According to GGA-PBEsol, InAlO3 [R3c] (uniaxial strain ∥ [1-100]: -0.75%) has a length of lattice vector a of 5.125 angstrom, a unit-cell parameter c of 13.36 angstrom, a D_calc of 6.190 g/cm³, a mean nearest-neighbour distance of 1.931 angstrom, a shortest O–neighbor distance in the first coordination shell of 1.886 angstrom and a first-shell O bond distance (max.) of 2.289 angstrom. At the r²SCAN level, WPt [Pmma] (-2% biaxial strain in the (100) plane) shows a density of states N(E) averaged over approximately E_F ± 0.2 eV of 0.570 states/eV per atom, a Fermi velocity averaged over the Fermi surface of 4.508 10⁵ m/s, a total energy per atom referenced to zero strain of 27.04 meV/atom and a half-trace of the in-plane stress tensor (compression negative) of -14.94 GPa. According to PET-OMat-S (machine-learned potential), CoNiAl3 [R3m] has a mean atomic volume of 14 Å³ per atom. At the LAK level, ordered CdCuS1.5Se0.5 [Cm] shows a density of states N(E) averaged over approximately E_F ± 0.2 eV of 0.517 states/eV per atom.